rock-salt CsF (Fm-3m): calculated and measured properties

Density. Calculations give 4.79 g/cm³ with r2SCAN+rVV10, 4.52 g/cm³ with PBE0, 4.35 g/cm³ with B3LYP, 4.64 g/cm³ with r2SCAN, 4.409 g/cm³ with PBE, 4.71 g/cm³ with r2SCAN0, 4.773 g/cm³ with PBEsol, 4.67 g/cm³ with r2SCANh and 4.51 g/cm³ with HSE06. Experiment gives 4.64 g/cm³ (single crystal), 4.5 g/cm³ (B1) and 4.638 g/cm³ (NaCl structure, 298 K, X-ray density, X-ray diffraction).